First-principles data

HgZn2SeTe2 in P3m1, arsenic replacing selenium (next to 4 Zn), 1 in 6
functional: r2SCAN0
remark: doubtful
net magnetic moment of the simulation cell (spin only): 0.000 μ_B
highest spin moment of any atom: 0.099 μ_B

Pd16Se7 in I-43m, manganese replacing palladium (6-fold site), 1 in 32
functional: hybrid DFT (HSE06)
net magnetic moment of the simulation cell (spin only): 3.727 μ_B
highest spin moment of any atom: 4.514 μ_B

zinc metagermanate ilmenite, chromium replacing zinc, 1 in 8
functional: WC
remark: doubtful: the k-mesh, or the interpolation on it, may be too coarse
net magnetic moment of the simulation cell (spin only): 3.926 μ_B

K2NiF4-type barium orthostannate, calcium replacing tin, 1 in 5
functional: DFT (PBEsol)
net magnetic moment of the simulation cell (spin only): 1.987 μ_B
highest spin moment of any atom: 0.357 μ_B

HfS3 in P21/m, Sb substituting for S (site 3 of 3), 1 in 24
functional: DFT (PBEsol)
remark: doubtful: the moment doesn't fit the electron count, so bands are partly filled on this k-mesh
net magnetic moment of the simulation cell (spin only): 0.556 μ_B
highest spin moment of any atom: 0.234 μ_B

In2SeS in P3m1, arsenic replacing selenium (site 2 of 3), 1 in 9
functional: rVV10
remark: doubtful
net magnetic moment of the simulation cell (spin only): 0.242 μ_B
highest spin moment of any atom: 0.061 μ_B

MnAu9Ag2 in P4/mmm, neutral oxygen in an interstitial position, 24-atom cell
functional: hybrid DFT (HSE06)
remark: not the ground state
net magnetic moment of the simulation cell (spin only): 9.444 μ_B
highest spin moment of any atom: 4.439 μ_B

Y6VO12 in R-3, neutral oxygen-site vacancy (next to 1 V), 38-atom cell
functional: DFT (r2SCAN)
net magnetic moment of the simulation cell (spin only): 0.000 μ_B
highest spin moment of any atom: 0.000 μ_B

WMo3SSe7 in P3m1, neutral molybdenum-on-selenium antisite (site 3 of 7), 36-atom cell
functional: rVV10
net magnetic moment of the simulation cell (spin only): 2 μ_B
highest spin moment of any atom: 1.332 μ_B

NaCaCoH6 in F-43m, neutral Ca vacancy, 36-atom cell
functional: r2SCAN+rVV10
net magnetic moment of the simulation cell (spin only): 2 μ_B
highest spin moment of any atom: 0.576 μ_B

MgAu2O4 in C2/c, neutral Au vacancy, 28-atom cell
functional: PBEsol+SOC
remark: doubtful: the moment doesn't fit the electron count, so bands are partly filled on this k-mesh
net magnetic moment of the simulation cell (spin only): 2.809 μ_B
highest spin moment of any atom: 0.521 μ_B
magnitude of the largest atomic orbital magnetic moment: 0.079 μ_B

herzenbergite (tin monosulfide), cobalt replacing tin, 1 in 16
functional: DFT (PBEsol)
remark: doubtful: the moment doesn't fit the electron count, so bands are partly filled on this k-mesh
net magnetic moment of the simulation cell (spin only): 2.873 μ_B
highest spin moment of any atom: 2.005 μ_B

CdZnGeO4 in I212121, neutral Ge vacancy, 28-atom cell
functional: DFT (r2SCAN)
net magnetic moment of the simulation cell (spin only): 4 μ_B

aluminium chloride, tin replacing aluminum in a sheet, 1 in 8
functional: r2SCAN+rVV10
net magnetic moment of the simulation cell (spin only): 1 μ_B
highest spin moment of any atom: 0.308 μ_B

spinel CdCr2S4 in Fd-3m, P substituting for S, 12.5% P
functional: DFT (LDA)
net magnetic moment of the simulation cell (spin only): 11 μ_B
highest spin moment of any atom: 2.681 μ_B

magnesium aluminate in I41/amd, platinum replacing aluminum, 1 in 8
functional: vdW-DF-cx
net magnetic moment of the simulation cell (spin only): 1 μ_B
highest spin moment of any atom: 0.559 μ_B

SrPuO4 in R-3m, neutral plutonium-on-strontium antisite, 24-atom cell
functional: DFT (PBEsol)
net magnetic moment of the simulation cell (spin only): 14 μ_B
highest spin moment of any atom: 3.182 μ_B

Ba2PdSe in R-3m, neutral palladium-site vacancy, 28-atom cell
functional: mBEEF
remark: doubtful: the moment doesn't fit the electron count, so bands are partly filled on this k-mesh
net magnetic moment of the simulation cell (spin only): 0.999 μ_B
highest spin moment of any atom: 0.016 μ_B

TiGe3O8 in Pmmm, Sb substituting for Ge (site 2 of 3), 1 in 9
functional: optPBE-vdW
remark: doubtful
net magnetic moment of the simulation cell (spin only): 0.002 μ_B
highest spin moment of any atom: 0.000 μ_B

SnGeSi2O8 in P2, vanadium replacing tin, 1 in 4
functional: DFT (PBEsol)
net magnetic moment of the simulation cell (spin only): 1 μ_B
highest spin moment of any atom: 0.831 μ_B

FrPbF3 in R3c, neutral francium-site vacancy, 30-atom cell
functional: hybrid DFT (HSE06)
remark: doubtful
net magnetic moment of the simulation cell (spin only): 0.500 μ_B
highest spin moment of any atom: 0.086 μ_B

yttrium niobate in P2/c, neutral niobium-on-yttrium antisite, 24-atom cell
functional: DFT (PBEsol)
net magnetic moment of the simulation cell (spin only): 2 μ_B
highest spin moment of any atom: 0.636 μ_B

Mg2CuAlSe4 in I-42m, iron replacing magnesium, 1 in 8
functional: DFT (r2SCAN)
net magnetic moment of the simulation cell (spin only): 4 μ_B
highest spin moment of any atom: 3.419 μ_B

CoPt in R3m, nickel replacing cobalt (site 3 of 4), 6.25% Ni
functional: DFT (r2SCAN)
remark: doubtful: differences from other cells or methods may come from unequal k-meshes, smearings or other settings
net magnetic moment of the simulation cell (spin only): 33.53 μ_B